Calculated properties

Crystal; Case; Method; ¹⁴N quadrupole coupling constant e²qQ/h [MHz]; Integrated spin magnetization in the atom's Voronoi volume [electrons]
wurtzite AlN; Li dopant on an Al site paired with a Ti dopant on an Al site, charge 0, spin 1/2, about Cs symmetry, nucleus: N with 3 Al at 1.89 Å and 1 Li at 2.34 Å, with the most spin; r²SCAN on HSE06 geometries; 4.98; 0.683